Formula & Symmetry & Method & Result \\
\hline
Sc3MoO6 & R-3 & r2SCAN+U+rVV10 & calculated minimum direct energy gap 3.05 eV \\
AgZn2InTe4 & I-42m & HSE06 & calculated minimum direct energy gap 1.47 eV; calculated band gap in the presence of spin-orbit coupling 1.19 eV \\
RbCuSe4 & P212121 & HSE06 & calculated minimum direct energy gap 1.84 eV; calculated band gap in the presence of spin-orbit coupling 1.82 eV \\
MgZr4O9 & C2/m & HSE06 & calculated minimum direct energy gap 5.37 eV; calculated band gap in the presence of spin-orbit coupling 5.31 eV \\